Calculated properties

SrBaCs2F6 [Fm-3m] was studied in HSE06, where its calculated E_gap equals 7.73 eV.

Within r2SCAN+D3(BJ), NbTe2Br2 [P-1] is found to have a direction-averaged hole mass mh (harmonic mean) of 1.479 m₀.

Cu3Ir2Pt [P-6m2] was studied in LDA (VWN), where its DOS within ~0.2 eV of EF equals 1.077 states/eV per atom.

Pt2KCs3H4 [P-4m2] was studied in DD-r2SCANH, where its calculated E_gap equals 3.61 eV.

Within HSE06, Ni2CoPt6Mg3 [C2/m] is found to have an enthalpy of formation of -0.69 eV atom⁻¹.

ordered Ta1.5Nb0.5Re [P4/mmm] was studied in r2SCAN, where its crystallographic density Dx equals 16.67 g/cc, its mean nearest-neighbour (NN) spacing equals 2.776 Å, its a-axis lattice constant equals 3.205 Å, its lattice constant c equals 9.777 Å and its mean distance d_avg of the 8 nearest atoms from the Re site equals 2.765 Å.

Nb11Fe [Immm] was studied in SevenNet-0 (machine-learned potential), where its volume equals 17.7 Å^3/atom.

SnCdRbKCl6 [R3] was studied in HSE06, where its calculated min. direct gap equals 3.659 eV.